Computed values

With r²SCAN, we obtain for the (0001) surface of InNb3S6 (P6322) an E<sub>vac</sub> − E<sub>F</sub> of 4.72 eV. With r²SCAN, we obtain for Ta<sub>5</sub>GaSn<sub>2</sub> (211) (I4/mcm) an E<sub>vac</sub> − E<sub>F</sub> of 4.05 eV.